Formula; Case; Functional; Remark; Result
pair of neutral C and Rb atoms in vacuum; lowest electronic state found, classical scattering by the repulsive part of the potential, by centre-of-mass energy; scalar-relativistic LDA; not checked against measurements; "σ_m at 100 eV 2.55 Å²; σ_m at 300 eV 1.44 Å²; σ_m at 1000 eV 0.642 Å²; σ_m at 3000 eV 0.273 Å²"
gas-phase dissociative ionization e⁻ + GeHEt3 → GeEt3⁺ + H + 2 e⁻; -; ωB97M-V//ωB97X-D3(BJ); not checked against measurements; thermochemical threshold at 0 K 9.62 eV
pair of neutral Y and Te atoms in vacuum; lowest electronic state found, classical scattering by the repulsive part of the potential, by centre-of-mass energy; scalar-relativistic r²SCAN; not checked against measurements; "σ_m at 100 eV 5.68 Å²; σ_m at 300 eV 3.48 Å²; σ_m at 1000 eV 1.88 Å²; σ_m at 3000 eV 1.00 Å²"
α-quartz SiO2(0001) with 9.7 geminal silanols per nm²; "etch step (*O)Si(OH)3 + H2O(g) → *OH + Si(OH)4(g) (H2O breaking the last Si-O back bond; once the site has reacted with 1 H2O), 1.44 nm² cell"; r²SCAN+rVV10; "this method missed its lab check on barriers; a higher saddle may lie on the way"; "activation barrier relative to the adsorbed reactants 1.43 eV; E(TS) − E(separated reactants) 0.75 eV; reverse activation barrier with respect to the adsorbed final state 1.10 eV"